At the HSE level, the Ag₃AsS₄ (100) surface (space group Pmn2₁, No. 31) (7.7 Å thick) shows a calculated band gap of 2.7 eV. At the HISS level, Cd₅S₃Te₂ (space group Imm2, No. 44) shows a calculated band gap of 1.4 eV. When CdS0.6Te0.4 (alloy) is measured, the optical gap is 1.54 eV (film, direct allowed transition, Tauc plot).